DFT results

Formula  Case  Method  Remark  Result
NH2 adsorbed on Ru(10-15) precovered with 1.2 dmbd per nm²  1.69 nm² cell, dmbd: 2,3-dimethylbutadiene  r2SCAN+rVV10//rev-vdW-DF2  the same calculation in rev-vdW-DF2 missed its lab check on clean surfaces  formation energy (reference species: NH₃(g), H₂(g)) -1.35 eV
Ir(CH2CHCHCH2)Cp adsorbed on Ir(211) precovered with 7.7 O per nm²  cell cross-section 1.82 nm^2  optB88-vdW//rev-vdW-DF2  the same calculation in rev-vdW-DF2 missed its lab check on clean surfaces  formation energy (against Ir(CH2CHCHCH2)Cp(g)) -2.36 eV; E_ads − E_ads(clean surface), positive if weaker 1.93 eV
SiHI2 adsorbed on Ni/Si-terminated NiSi(111) precovered with 5.2 I per nm²  1.16 nm² cell  r2SCAN+rVV10//rev-vdW-DF2  the same calculation in rev-vdW-DF2 missed its lab check on clean surfaces; the layer rearranges into a higher form than its reference, and a lower one may exist; an adsorbed state may be short-lived  formation energy relative to HI(g), SiH₄(g) and H₂(g) -1.64 eV; E_ads − E_ads(clean surface), positive if weaker 1.30 eV
interstitial H near the interface of nitrided SiO2 on 4H-SiC(11-20)  0.2 Å into the 4H-SiC from interface 1, bonded to 1 N at charge +1, bonded to 1 Si at charge -1, Fermi level at the VBM of 4H-SiC, against H2 molecules  DFT-r2SCAN  one site in one model; not checked against measurements  ΔE_f, charge state +1 -0.99 eV; ΔE_f, charge state 0 2.52 eV; ΔE_f, charge state -1 3.36 eV